crystal, system, method, remark, nuclear quadrupole coupling constant C_Q of ⁷¹Ga [MHz], quadrupole asymmetry parameter η
amorphous InGaZnO4 of low density (5.24 g/cm³), "Ga atom (bonded to 4 O at 1.81 to 1.89 Å) (the higher in coupling of 2 such), defect-free, quenched sample 2", r2SCAN meta-GGA, such values missed their lab check; a learned potential made the glass, 15.7, 0.72